{"compound": "In4AlN5", "space_group": "C2/m", "system": "-1% biaxial strain in the (001) plane", "method": "GFN1-xTB (tight binding)", "volume per atom [Å³/atom]": 13.4}
{"compound": "monoclinic titanium iridium oxide (TiIr3O8)", "space_group": "No. 12", "system": "+3.6% strain applied along the [010] axis", "method": "GGA-PBEsol", "lattice constant a [Å]": 8.925, "cell parameter along the b axis [Å]": 6.411, "unit-cell parameter c [Å]": 4.469, "mass per unit volume [g cm⁻³]": 9.774, "mean nearest-neighbour distance [Å]": 1.955, "minimum first-shell coordination distance d_min of O [Å]": 1.952}
{"compound": "orthorhombic potassium iron vanadium fluoride (KFeVF6)", "space_group": "No. 74", "method": "r²SCAN", "calculated Eg sampled on the k-grid (possibly larger than the full-zone gap, set to 0 when less than 0.1 eV) [eV]": 0.13}
{"compound": "rhombohedral zirconium tantalum carbide (ZrTaC2)", "space_group": "No. 160", "method": "GGA-PBE", "formation energy [eV atom⁻¹]": -0.24}
{"compound": "LiCr3O6", "space_group": "P2", "method": "PBE+U", "magnetization M [μB/atom]": 0.70}
{"compound": "rhombohedral indium gallium arsenide (InGa6As7)", "space_group": "No. 160", "system": "external pressure of 6 GPa", "method": "GGA-PBEsol", "lattice constant a [Å]": 3.943, "unit-cell parameter c [Å]": 67.82, "mass per unit volume [g cm⁻³]": 5.769, "mean nearest-neighbour distance [Å]": 2.400, "minimum first-shell coordination distance d_min of In [Å]": 2.505, "longest In–neighbour distance in the first coordination sphere [Å]": 2.557}
{"compound": "rock-salt HfN", "observed": "C11 679 GPa (rock salt)", "method": "GGA-PBE", "remark": "doubtful", "elastic stiffness constant C11 [GPa]": 592.9}
{"compound": "hexagonal aluminum boride (AlB2)", "space_group": "No. 191", "method": "GGA-PBEsol", "volume per atom [Å³/atom]": 8.5}